Compound & Symmetry & Method & Result \\
\hline
Y$_{2}$NiIrZn intermetallic & Imm2, No. 44 & r2SCAN & Fermi-level density of states g(E$_{F}$) in the presence of SOC 0.52 per eV per atom; cohesive energy with SOC 4.76 eV atom⁻¹ \\
Sc$_{6}$Pb$_{5}$ intermetallic & Ibam, No. 72 & r2SCAN & Fermi-level density of states g(E$_{F}$) in the presence of SOC 0.61 per eV per atom \\